Computed values

Within r2SCAN molecular dynamics, the recoil ejection of HfF from the surface of fluorinated monoclinic HfO₂(1̄11) with 18.3 × 10¹⁴ F atoms/cm² (single trajectory, 13.84 eV kick to the whole HfF group along the outward normal (3 Hf-O and 4 Hf-F surface bonds, Hf 1.78 Å below the topmost atom), 1.31 nm² cell at 0 K, fragment taken as the kicked atoms with the ligands they carried, less any lost on the way) is found to have a restoring force on the departing fragment at 139.85 fs of -0.36 eV/Å, a restoring force on the departing fragment at 166.85 fs of 1.23 eV/Å, a restoring force on the departing fragment at 196.85 fs of 0.20 eV/Å and a restoring force on the departing fragment at 229.85 fs of -0.77 eV/Å.

The recoil ejection of H from the surface of rearranged form of amorphous SiO2 with free OH, then modified (added HF: 5.5 per nm²) (kick along the outward normal to the H atom and not to its ligands, which has 1 H-F bond to the surface or its ligands and lies 2.42 Å below the highest atom, 1.45 nm² cell at 0 K, one trajectory after a recoil of 6.378 eV, the departing fragment being the kicked atoms with any ligands that hung on them, less any that have broken away) was studied in r2SCAN molecular dynamics (remark: a learned potential made the glass), where its restoring force on the departing fragment at 35.71 fs equals 0.13 eV/Å.